A Re_{Mo} center in TiMoSi (#62) (substituted fraction x = 1/8) was studied in DFT (r2SCAN), where its lattice constant a equals 6.733 Å, its lattice constant b equals 3.339 Å, its lattice constant c equals 8.032 Å, its mean distance from the doped site to its 10 nearest neighbours equals 2.704 Å and its change in volume per atom equals -0.541 %.
Within hybrid DFT (HSE06), Lu₂O₃ (#167) is found to have a lattice constant a of 5.648 Å, a lattice constant c of 14.90 Å, a density of 9.630 g/cm³, a mean distance to the nearest neighbour of 2.190 Å and a shortest distance between two atoms of 2.190 Å. Experimentally, Lu2O3 (Ia-3) has a density of 9.4 g/cm³ (powder).
Within hybrid DFT (HSE06), PbVAsO₆ (#149) is found to have a lattice constant a of 4.947 Å, a lattice constant c of 5.410 Å, a density of 6.213 g/cm³, a mean distance to the nearest neighbour of 1.911 Å and a shortest distance between two atoms of 1.826 Å.
Within hybrid DFT (HSE06), wurtzite CdO is found to have a lattice constant a of 3.647 Å, a lattice constant c of 5.731 Å, a density of 6.458 g/cm³, a mean distance to the nearest neighbour of 2.202 Å and a mean distance from O to its 4 nearest neighbours of 2.207 Å. Measurements on CdO (Fm-3m) find a density of 8.15 g/cm³ (293 K, crystalline).
Within DFT (r2SCAN), a Zr_{Hf} center in HfRu₂FeC (#10) (substituted fraction x = 1/6) is found to have a lattice constant a of 3.837 Å, a lattice constant b of 4.056 Å, a lattice constant c of 4.056 Å, a mean distance from the doped site to its 12 nearest neighbours of 2.823 Å and a change in volume per atom of 0.172 %.
V substituting for Nb in GdNbO4 (C2/c) (1 in 4) was studied in DFT (PBEsol), where its lattice constant a equals 7.303 Å, its lattice constant b equals 11.09 Å, its lattice constant c equals 5.167 Å, its mean distance from the doped site to its 4 nearest neighbours equals 1.733 Å and its change in volume per atom equals 0.024 %.
β-CaB₂H₈ (#84) was studied in DFT (PBEsol), where its lattice constant a equals 6.579 Å and its lattice constant c equals 4.312 Å. As measured, CaB2H8 (P42/m) has a = 6.947, c = 4.366 Å (β).
A Pd_{Sn} center in chalcopyrite ZnSnP₂ (#122) (substituted fraction x = 1/8) was studied in DFT (r2SCAN), where its lattice constant a equals 5.651 Å, its lattice constant c equals 11.09 Å, its mean distance from the doped site to its 4 nearest neighbours equals 2.340 Å and its change in volume per atom equals -2.091 %.
Within DFT (PBEsol), Co₄AgAl₅ (#123) is found to have a lattice constant a of 2.815 Å and a lattice constant c of 15.38 Å.
Within DFT (r2SCAN), Ir substituting for Pt (site 2 of 4) in CaY3Pt8 (P3m1) (1 in 24) is found to have a lattice constant a of 5.412 Å, a lattice constant c of 8.838 Å, a mean distance from the doped site to its 6 nearest neighbours of 2.695 Å and a change in volume per atom of -0.213 %.
Within hybrid DFT (HSE06), Sc₂BiSbO₈ (#65) is found to have a lattice constant a of 6.640 Å, a lattice constant b of 6.918 Å, a lattice constant c of 6.400 Å, a density of 6.197 g/cm³, a mean distance to the nearest neighbour of 2.012 Å and a shortest distance between two atoms of 1.955 Å.
Within DFT (r2SCAN), a Ba_{Cs} center in CsYbCl₃ (#166) (substituted fraction x = 1/7) is found to have a lattice constant a of 7.615 Å, a lattice constant c of 9.423 Å, a mean distance from the doped site to its 12 nearest neighbours of 3.674 Å and a change in volume per atom of -0.321 %.